Computed values

When a Cl atom (in Cl3Si; bonded to Si) of reacted SiCl4 (split into Cl3Si (on Ru) and Cl (on Ru)) on bare Ru(0001) (coverage 0.99 per nm²) is calculated with r2SCAN ΔSCF on r2SCAN+rVV10 geometries (remark: its lab check passed, but had no case like this; other products may be lower), the core-level Cl 2p3/2 binding energy (from the Fermi level, calibrated to one measured line) is 199.09 eV.
We ran PBEsol ΔSCF on r2SCAN+rVV10 geometries on a Cl atom (in Cl4W; bonded to W; Cl-W 2.29 Å; one of 2 alike) of the adsorbed product of the step O-H* + WCl5 → O-WCl4* + HCl on α-cristobalite SiO2 (101) with silanol number αOH = 4.9 nm⁻² (single silanols) (surface concentration Γ = 0.61 nm⁻²) (remark: its lab check passed, but had no case like this; the product may have lower forms) and found that its core-level Cl 2p3/2 binding energy (from the vacuum level of the adsorbate-free surface, calibrated to one measured line) is 204.89 eV.
We ran HSE06 ΔSCF on r2SCAN+rVV10 geometries on a Cl atom (bonded to Si of the surface) of reacted SiMe2Cl2 (split into C2H6ClSi (on Si) and Cl (on Si)) on bare Si(100) slab with p(2×2) dimer buckling (surface concentration Γ = 0.85 nm⁻²) (remark: its lab check passed, but had no case like this; other products may be lower) and found that its core-level Cl 2p3/2 binding energy (from the vacuum level of the adsorbate-free surface, calibrated to one measured line) is 204.05 eV.
When a Cl atom (bonded to Al of the surface) of reacted HCl (split into Cl (on Al) and H (on O)) on clean α-Al2O3(0001) surface (surface concentration Γ = 0.73 nm⁻²) is calculated with r2SCAN ΔSCF on r2SCAN+rVV10 geometries (remark: its lab check passed, but had no case like this; other products may be lower), the core-level Cl 2p3/2 binding energy (from the vacuum level of the adsorbate-free surface, calibrated to one measured line) is 203.65 eV.